DFT results

HSE06 gives SrSiV2O8 (space group P-3) a V/N of 13.3 Å³/atom. PBEsol predicts that Sc₅GeSe₅ (space group C2/m) has a V/N of 21.2 Å³/atom. PBEsol predicts that MnAl₃ (space group Fmmm) has a V/N of 13.8 Å³/atom. PET-OMat-S (machine-learned potential) gives CoRh₄PtNi₂ (space group Cm) a V/N of 13.2 Å³/atom. PBEsol gives Ti₃Nb₃GeSi₂ (space group P6̄2m) a V/N of 15.7 Å³/atom. PBEsol predicts that Sr₂LaRh (space group R3m) has a V/N of 38.1 Å³/atom. r²SCAN gives MoPt₂Si₂Ge (space group Pmc2₁) a V/N of 15.1 Å³/atom. PBEsol+D3(BJ) gives HgTl₂PbBr₄ (space group C2/m) (remark: doubtful: it relaxed to a cell whose proportions differ from the given one's by over 8%) a V/N of 30.0 Å³/atom.